gaseous GeH2(PMe3) was studied in PBE0-D3(BJ), where its coordination bond length Ge-H, central atom to ligand equals 1.593 Å, its coordination bond length Ge-P, central atom to ligand equals 2.367 Å, its IAO atomic charge at the Ge center equals -0.24 e and its Bader charge of the central Ge atom equals 0.60 e.

Within ωB97X-D3(BJ), gaseous GeH2(tBu)⁺ (singlet, cation of: (tert-butyl)dihydridogermanium) is found to have a center–ligand internuclear distance R(Ge–H) of 1.525 Å, a center–ligand internuclear distance R(Ge–C) of 1.904 Å, a θ_min(C–Ge–H) of 120 degrees, a largest C–Ge–H bond angle of 121 degrees and a H-Ge-H bond angle of 118 degrees.